DFT results

ε-Ni₃N, ε_biax = +2.4% in the (101̄0) plane / PET-OMAD-S (machine-learned potential) (remark: without LO-TO splitting) / top zone-centre optical mode 630 cm⁻¹
Cs₂HgClBr₃ [Immm, No. 71], ε_biax = +0.5% in the (100) plane / LDA / V/N 35.6 A^3/atom
HfZr₃V₄Ge₄ [I4mm, No. 107] / vdW-DF2 / V/N 17.9 A^3/atom
Cs₂La₂SSe₃ [P3m1, No. 156], +1.5% biaxial strain in (0001), no Poisson relaxation / r²SCAN (remark: without LO-TO splitting) / top zone-centre optical mode 224 cm⁻¹
SnBi2Te4 [R-3m] / LDA / V/N 32.4 A^3/atom
Ti₆AlSiC₄ [P6̄m2, No. 187] / LDA / formation energy from the elements -0.90 eV atom⁻¹
ScMnNiPt [F4̄3m, No. 216], in the ScMnRhPt lattice / MS2 / net magnetization 1.30 Bohr magnetons per atom
MgAg₂Al₂ [C2/m, No. 12], pressure: 4.5 GPa / r²SCAN (remark: without LO-TO splitting) / top zone-centre optical mode 364 cm⁻¹
Cu₆SnWSe₄S₄ [Imm2, No. 44] / vdW-DF3-opt1 / formation energy from the elements -0.37 eV atom⁻¹
MgSiPSb [I2₁2₁2₁, No. 24] / GW (G₀W₀@r2SCAN) / calculated band gap Eg 1.48 eV
ZnSnF₆ [R3̄, No. 148] / r²SCAN / density ρ 5.530 g/cc / average nearest-neighbour interatomic distance 2.023 angstrom / cell parameter a 6.611 angstrom / unit-cell parameter c 7.094 angstrom / average of the 12 shortest interatomic distances from the Zn site 2.562 angstrom
Ca₂MgSe₃ [Immm, No. 71] / G0W0+BSE / n_BSE(589 nm) 2.422
Au3SbSe4 [I-42m] / r²SCAN (remark: without LO-TO splitting) / top zone-centre optical mode 182 cm⁻¹
Zn2CdAl2Se6 [P1] / GGA-PBEsol / mean clamped-ion dielectric constant 6.674 / isotropically averaged refractive index n(λ → ∞) 2.583
BaAgP [P-6m2] / HSE06 / calculated direct band gap 1.414 eV
Fr2BaSrF6 [Fm-3m], -2% biaxial strain in the (111) plane / r²SCAN (remark: doubtful: the cell may not be fully relaxed) / lowest Γ-point phonon frequency excluding acoustic modes (imaginary reported as negative) -69.29 cm⁻¹